According to r²SCAN on HSE06 geometries, the (v_O–C_O) defect complex in monoclinic hafnium oxide (charge -1, spin 1/2, on the O site with 4 Hf at a mean 2.20 Å and the O site with 3 Hf at a mean 2.08 Å, about C1 symmetry, nucleus: O with 4 Hf at 2.10 to 2.26 Å, 2.1 Å from the atom with the most spin) has a quadrupole coupling eQVzz/h of ¹⁷O of -0.79 MHz and a net spin on the atom (in its Voronoi cell) of 0.013 electrons.
At the r²SCAN on HSE06 geometries level, N on O's site next to interstitial H in alpha-quartz SiO2 in P3221 (charge -1, spin 1/2, about C1 symmetry, nucleus: O with 2 Si at 1.60 to 1.62 Å, 3.63 Å from the atom with the most spin) (remark: this charge is never the stable one) shows a quadrupole coupling eQVzz/h of ¹⁷O of -5.05 MHz and a net spin on the atom (in its Voronoi cell) of 0.007 electrons.